{"compound": "β-silicon nitride", "system": "silicon monovacancy (V_Si), charge -1, spin 1/2, about C1 symmetry, nucleus: N with 3 Si at 1.74 to 1.75 Å, 2.59 Å from the atom with the most spin", "method": "DD-PBE0 on HSE06 geometries", "isotropic part of the nitrogen-14 hyperfine tensor [MHz]": 11.6, "axial part b of the ¹⁴N hyperfine interaction (A∥ = a_iso + 2b) [MHz]": 5.24, "C_Q(¹⁴N) [MHz]": -1.94, "site spin magnetisation (Voronoi-cell integration) [electrons]": 0.092}
{"compound": "wurtzite gallium nitride", "space_group": "P6_3mc, no. 186", "system": "vacancy–phosphorus complex (V_N–P_N), charge 0, spin 1/2, about Cs symmetry, nucleus: N with 4 Ga at 1.93 to 1.97 Å, 4.69 Å from the atom with the most spin", "method": "DD-PBE0 on HSE06 geometries", "isotropic part of the nitrogen-14 hyperfine tensor [MHz]": 29.2, "axial part b of the ¹⁴N hyperfine interaction (A∥ = a_iso + 2b) [MHz]": 3.65, "C_Q(¹⁴N) [MHz]": -0.16, "site spin magnetisation (Voronoi-cell integration) [electrons]": 0.078}